Computed values

## amorphous SiO2, one HF molecule, at one cell's bottleneck, in a ring of 8 Si and 8 O atoms, centred 2.17 Å from the nearest atom of the undisturbed glass, closest contact H to O 1.58 Å
r²SCAN+rVV10 results
remark: not checked against measurements; a learned potential made the glass
energy barrier for permeation from the gas phase to the highest saddle point on the most favourable path through the glass: -0.05 eV
diffusion barrier (highest point on the lowest-barrier path through the glass, relative to the lowest-energy site): 0.47 eV
permeation-barrier zero-point correction ΔE_ZPE: 0.08 eV